Simulation summary

1. CsK2Li3O12Se3 (space group #44): r2SCAN meta-GGA (remark: doubtful: the cell's symmetry or starting geometry may have kept it from a lower structure) me* 0.63 mₑ
2. Hf2S3Se (space group #6), 2D slab, 4 layers thick: optB88-vdW me* 0.44 mₑ
3. WMoSSe3 (space group P2/m): r2SCAN+D3(BJ) (remark: doubtful) me* 0.62 mₑ
4. cadmium mercury zinc telluride (CdHg2Zn3Te6) (space group #157): GGA-PBEsol (remark: doubtful: the gap is so narrow that the bands may be inverted) me* 0.03 mₑ
5. lithium cadmium gallium selenide (LiCd2GaSe4) (space group #121): TASK me* 0.23 mₑ
6. MgSTe5Zn5 (space group #6): GGA-PBEsol me* 0.13 mₑ
7. Bi2O2BrI (space group P4mm): HSE06+D3(BJ) me* 0.35 mₑ
8. barium lead strontium oxide (Ba2PbSrO4) (space group #65): MN12-SX me* 0.60 mₑ
9. Ge4SeTe3 (space group #166): HSE06 hybrid DFT (remark: doubtful: the gap is so narrow that the bands may be inverted) me* 0.20 mₑ
10. O8SiSn3 (space group #143): r2SCAN-L me* 0.50 mₑ
11. cesium silver iron chloride (Cs2AgFeCl6) (space group #225): r2SCAN meta-GGA (remark: not the ground state; doubtful) me* 8.26 mₑ
12. Sb2Se3 (space group P21/c), sheet, 1 layer: rVV10 me* 0.37 mₑ
13. strontium nickel zinc fluoride (SrNi2ZnF8) (space group #65): r2SCAN meta-GGA (remark: doubtful) me* 6.23 mₑ
14. F4OV2 (space group #15): r2SCAN+rVV10 (remark: doubtful) me* 4.55 mₑ
15. strontium zinc bismuth hydride (SrZnBiH) (space group #156): DFT-LDA me* 0.03 mₑ
16. HfSnS4 (space group C2/c): HSE06+D3 me* 0.57 mₑ
17. NaCN4H3O (space group Pmma): HSE06+D3 me* 2.02 mₑ
18. titanium iron palladium antimonide (Ti2FePdSb2) (space group #122): GGA-PBEsol me* 1.58 mₑ
19. Bi2GeSe4 (space group #166): DFT-LDA me* 0.15 mₑ
20. ZrTi2Pt2NiGe3 (space group Cm): r2SCAN+rVV10 me* 1.18 mₑ
21. O7P2Sr2 (space group #12): AM05 me* 0.48 mₑ
22. indium gallium selenide (InGa3Se4) (space group #10), 2D slab, 2 layers thick: r2SCAN+D4 me* 0.16 mₑ
23. Ag2BInS4 (space group #82): r2SCAN meta-GGA me* 0.20 mₑ
24. H4In4K3RbSb4 (space group #160): GGA-PBEsol me* 0.07 mₑ
25. HgAl2Te2Se2 (space group P1): HSE06 hybrid DFT me* 0.18 mₑ
26. Al4As2NP (space group #121): rSCAN me* 0.23 mₑ
27. BrClO2Tl2 (space group #25): LAK me* 0.25 mₑ
28. LiN3 (space group C2/m): BLYP+D3 me* 1.41 mₑ
29. C7NH3Se (space group P1): optB88-vdW (remark: doubtful) me* 0.47 mₑ
30. strontium calcium oxide (SrCa2O3) (space group #164): GGA-PBEsol me* 0.53 mₑ
31. AgBaSbSe3 (space group #11): GGA-PBEsol me* 0.26 mₑ
32. Ba2BiLi2Sb (space group #187): GGA-PBEsol me* 0.32 mₑ